{"compound": "InGaZnO₄ with an amorphous structure", "system": "Zn atom (bonded to 4 O; 2.90 Å from the defect) at interstitial H (charge +1; as a hydroxyl; nearest metals Ga at 2.6 Å, In at 2.6 Å, Zn at 2.6 Å, Zn at 2.9 Å and Ga at 3.2 Å)", "method": "DFT (r2SCAN)", "remark": "such values missed their lab check; a learned potential made the glass; includes a lasting rearrangement of the glass", "zinc-67 quadrupolar coupling C_Q [MHz]": 25.5, "asymmetry ηQ of the quadrupole coupling tensor": 0.55}